{"compound": "ScAuZnIn", "space_group": "F-43m", "system": "(110) surface, 9.4 Å film", "method": "optB88-vdW", "average DOS within approximately ±0.2 eV of the Fermi level [states/eV per atom]": 0.521}
{"compound": "KLuO2", "space_group": "R-3m", "method": "DD-r2SCANH", "calculated maximum bandgap in the neighbourhood of the Fermi energy [eV]": 6.939, "calculated HOMO-LUMO gap [eV]": 6.939}